We ran SevenNet-0 (machine-learned potential) on barium gallate (P6$_{3}$22) and found that its wavenumber of the lowest-lying optical phonon at the Brillouin zone centre (negative if imaginary) is -97.80 1/cm.
We ran MACE-MPA-0 (machine-learned potential) on the barium titanium oxide Ba$_{3}$Ti$_{2}$O$_{7}$ (I4/mmm) and found that its wavenumber of the lowest-lying optical phonon at the Brillouin zone centre (negative if imaginary) is -196.7 1/cm.
When AgIn$_{3}$Sb$_{2}$Te$_{2}$ (P$\bar{4}$m2) (+3% biaxial strain in the (001) plane, other dimensions held) is calculated with GGA-PBEsol, the wavenumber of the lowest-lying optical phonon at the Brillouin zone centre (negative if imaginary) is 32.74 1/cm.
When the ruthenium zinc aluminum germanide Ru$_{4}$Zn$_{2}$AlGe (P4/mmm) is calculated with GGA-PBEsol, the wavenumber of the lowest-lying optical phonon at the Brillouin zone centre (negative if imaginary) is 68.06 1/cm, the ρ$_{ab}$ (phonon-limited, 300 K) is 12.77 μΩ·cm, the 300 K lattice-scattering resistivity along c is 14.87 μΩ·cm, the λ is 0.471 and the average distance an electron travels between collisions at room temperature is 4.497 nm.
We ran r²SCAN on intermetallic La$_{4}$Sc (R$\bar{3}$m) and found that its wavenumber of the lowest-lying optical phonon at the Brillouin zone centre (negative if imaginary) is 27.00 1/cm.
When MgCd3Se3Te (P3m1) is calculated with r²SCAN, the wavenumber of the lowest-lying optical phonon at the Brillouin zone centre (negative if imaginary) is 25.91 1/cm.
We ran PET-MAD-S 1.6 (machine-learned potential) on Rh2CdIn3 (Fmmm) and found that its wavenumber of the lowest-lying optical phonon at the Brillouin zone centre (negative if imaginary) is 23.16 1/cm.
We ran GGA-PBEsol on the mercury cadmium zinc telluride Hg$_{2}$CdZnTe$_{4}$ (I$\bar{4}$) and found that its wavenumber of the lowest-lying optical phonon at the Brillouin zone centre (negative if imaginary) is 25.71 1/cm, its Tr(κ$_{L}$)/3 at room temperature is 1.702 W m-1 K-1, its 300 K lattice thermal conductivity (LTC) transverse to the c axis is 1.754 W m-1 K-1, its κ$_{L}$ along the c axis at room temperature is 1.599 W m-1 K-1 and its isotropic average of the lattice thermal conductivity tensor at room temperature in the absence of isotopic disorder is 1.707 W m-1 K-1.
When InAl$_{3}$BAs$_{5}$ (R3m) is calculated with GFN1-xTB (tight binding), the wavenumber of the lowest-lying optical phonon at the Brillouin zone centre (negative if imaginary) is -27.45 1/cm.
We ran r²SCAN on SrYAuS3 (Cmcm) and found that its wavenumber of the lowest-lying optical phonon at the Brillouin zone centre (negative if imaginary) is -28.83 1/cm.
When LaRhCo2 (R-3m) is calculated with r²SCAN, the wavenumber of the lowest-lying optical phonon at the Brillouin zone centre (negative if imaginary) is 64.85 1/cm.
When Ba$_{2}$V$_{2}$Se$_{2}$OF$_{2}$ (I4/mmm) is calculated with r²SCAN (remark: not the ground state), the wavenumber of the lowest-lying optical phonon at the Brillouin zone centre (negative if imaginary) is 71.33 1/cm.